Simulation summary

compound, symmetry, system, theory, remark, result, measured
Sc2HfIr3, #123, -, DFT-HSE06, -, calculated band gap 0.0 eV, -
ordered Sn0.125Ge0.875S0.25Se0.5Te0.25, #107, -, DFT (LDA), doubtful: it includes the strain energy of another functional's geometry, energy of mixing from Sn4SSe2Te and Ge4SSe2Te in the P4mm structure -2.382 meV/atom, -
Rb2CuAuCl6, #139, -, DFT-HSE06, doubtful: two programs disagree under PBEsol, reflectance at 589 nm 26.36 %; extinction coefficient at 589 nm 1.292, -
AuAg, #164, -, OFR2, doubtful: it includes the strain energy of another functional's geometry, formation energy 0.0 eV/atom, "Ag0.5Au0.5 (alloy, Fm-3m): formation enthalpy -0.95 kcal/mol (solid solution)"
Co2Cu2Al(001) surface, #139, film thickness 14.2 Å, DFT-HSE06, "doubtful: the cells may be in different spin or electronic states, so their differences needn't come from the stated change", density of states within about 0.2 eV of the Fermi level 0.246 states/eV per atom; spin polarisation near the Fermi level -1.68 %; largest spin moment on one atom 1.684 μB, -
Hf2SnS4Se2, P3m1, "As substituting for S (site 4 of 4), 1 in 16", r²SCAN+D3(BJ), -, substitution energy 2.9 eV, -
Ba2SrRuSb2O6, #164, -, DFT-PBEsol, doubtful: the cell and its end members may not have kept one structure, energy of mixing from Ba3RuSb2O6 and Sr3RuSb2O6 in the P-3m1 structure -5.630 meV/atom, -
ScTa4Fe5(110) surface, #123, film thickness 6.4 Å, HISS, -, calculated band gap 0.0 eV, -
MgInBr3(010) surface, #62, film thickness 3.9 Å, DFT-PBEsol, -, calculated band gap 3.4 eV, -
Tl2HgBr4, #12, -, AM05, doubtful: it relaxed to a cell whose proportions differ from the given one's by over 8%, transverse speed of sound in a polycrystal 0.942 km/s; elastic Debye temperature 96.81 K, -
Sr2Bi2O2Te3, #12, "neutral oxygen vacancy, simulation box of 27 atoms", DFT-HSE06, -, calculated widest gap near the Fermi level 0.948 eV; calculated gap between filled and empty levels 0.948 eV, -
Rb2K4SbBi, #187, -, DFT-r2SCAN, -, lattice constant a 6.324 Å; lattice constant c 10.80 Å, -
Mg3Gd2Ni2, Cmmm, -, DFT-PBEsol, -, formation energy -0.3 eV/atom, -
Hf2ZrNi, #123, "nickel-site palladium, 1 in every 8 substituted", DFT-r2SCAN, -, substitution energy -0.5 eV, -
V3Te2, #139, "neutral vanadium vacancy (9-fold site), 25-site supercell, μ_Te at the Te-rich limit", r²SCAN+D3(BJ), -, formation energy 1.5 eV, -
HfSn2Se6, #164, "neutral selenium vacancy (site 1 of 3), simulation box of 36 atoms", DFT-PBEsol, -, net spin moment of the cell 0.000 μB; largest spin moment on one atom 0.000 μB, -